DFT results

r2SCAN0 predicts that InGaPSb in P2221 has a computed energy gap of 1.2 eV.
hybrid DFT (HSE06) predicts that Ti6N in P-31m ((0001) biaxial strain, ε = +0.5%) has a computed energy gap of 0.0 eV.
PBE0 predicts that Rb2O in P63/mmc has a computed energy gap of 1.6 eV.
hybrid DFT (HSE06) gives MoLi2NaF6 in R-3 (uniaxially strained by -1.5% along [0001]) a computed energy gap of 4.6 eV.